First-principles data

binary-encounter-Bethe (BEB) theory on G0W0 levels//ωB97X-D3(BJ) gives gaseous VCl3(SH) (name: trichloro(sulfanyl)vanadium) (remark: not checked against measurements) a Maxwellian electron-impact ionization rate coefficient at Te = 2 eV of 3.5e-16 m³/s, a Maxwellian electron-impact ionization rate coefficient at Te = 3 eV of 3.3e-15 m³/s, a Maxwellian electron-impact ionization rate coefficient at Te = 5 eV of 2.3e-14 m³/s and a Maxwellian electron-impact ionization rate coefficient at Te = 10 eV of 1.2e-13 m³/s. binary-encounter-Bethe (BEB) theory on G0W0 levels//ωB97X-D3(BJ) gives gaseous Si2H5(NiPr2) (name: (diisopropylamino)disilane) (remark: not checked against measurements) a Maxwellian electron-impact ionization rate coefficient at Te = 2 eV of 7.6e-16 m³/s, a Maxwellian electron-impact ionization rate coefficient at Te = 3 eV of 6e-15 m³/s, a Maxwellian electron-impact ionization rate coefficient at Te = 5 eV of 3.9e-14 m³/s and a Maxwellian electron-impact ionization rate coefficient at Te = 10 eV of 2.1e-13 m³/s. binary-encounter-Bethe (BEB) theory on G0W0 levels//ωB97X-D3(BJ) gives gaseous Sc(SMe)3 (name: tris(methanethiolato)scandium) (remark: not checked against measurements) a Maxwellian electron-impact ionization rate coefficient at Te = 2 eV of 1.3e-15 m³/s, a Maxwellian electron-impact ionization rate coefficient at Te = 3 eV of 8.8e-15 m³/s, a Maxwellian electron-impact ionization rate coefficient at Te = 5 eV of 4.8e-14 m³/s and a Maxwellian electron-impact ionization rate coefficient at Te = 10 eV of 2.1e-13 m³/s. binary-encounter-Bethe (BEB) theory on G0W0 levels//ωB97X-D3(BJ) gives gaseous GeF(dmamp) (name: (1-dimethylamino-2-methyl-2-propoxo)fluorogermanium) (remark: not checked against measurements) a Maxwellian electron-impact ionization rate coefficient at Te = 2 eV of 5.4e-16 m³/s, a Maxwellian electron-impact ionization rate coefficient at Te = 3 eV of 4.4e-15 m³/s, a Maxwellian electron-impact ionization rate coefficient at Te = 5 eV of 3e-14 m³/s and a Maxwellian electron-impact ionization rate coefficient at Te = 10 eV of 1.6e-13 m³/s. binary-encounter-Bethe (BEB) theory on G0W0 levels//ωB97X-D3(BJ) gives gaseous Si(CF3)F2 (name: difluoro(trifluoromethyl)silicon) (remark: not checked against measurements) a Maxwellian electron-impact ionization rate coefficient at Te = 2 eV of 5.4e-17 m³/s, a Maxwellian electron-impact ionization rate coefficient at Te = 3 eV of 5.9e-16 m³/s, a Maxwellian electron-impact ionization rate coefficient at Te = 5 eV of 5.5e-15 m³/s and a Maxwellian electron-impact ionization rate coefficient at Te = 10 eV of 4.1e-14 m³/s. binary-encounter-Bethe (BEB) theory on G0W0 levels//ωB97X-D3(BJ) gives gaseous LuCl3 (name: lutetium trichloride) (remark: not checked against measurements) a Maxwellian electron-impact ionization rate coefficient at Te = 2 eV of 2.5e-16 m³/s, a Maxwellian electron-impact ionization rate coefficient at Te = 3 eV of 2.5e-15 m³/s, a Maxwellian electron-impact ionization rate coefficient at Te = 5 eV of 1.8e-14 m³/s and a Maxwellian electron-impact ionization rate coefficient at Te = 10 eV of 9.9e-14 m³/s. binary-encounter-Bethe (BEB) theory on G0W0 levels//ωB97X-D3(BJ) predicts that gaseous SnCl2(py) (name: dichloro(pyridine)tin) (remark: not checked against measurements) has a Maxwellian electron-impact ionization rate coefficient at Te = 2 eV of 8.9e-16 m³/s, a Maxwellian electron-impact ionization rate coefficient at Te = 3 eV of 6.7e-15 m³/s, a Maxwellian electron-impact ionization rate coefficient at Te = 5 eV of 4e-14 m³/s and a Maxwellian electron-impact ionization rate coefficient at Te = 10 eV of 1.9e-13 m³/s. binary-encounter-Bethe (BEB) theory on G0W0 levels//ωB97X-D3(BJ) gives gaseous SnMe2I (name: iododimethyltin) (remark: not checked against measurements) a Maxwellian electron-impact ionization rate coefficient at Te = 2 eV of 1e-15 m³/s, a Maxwellian electron-impact ionization rate coefficient at Te = 3 eV of 6.6e-15 m³/s, a Maxwellian electron-impact ionization rate coefficient at Te = 5 eV of 3.5e-14 m³/s and a Maxwellian electron-impact ionization rate coefficient at Te = 10 eV of 1.5e-13 m³/s.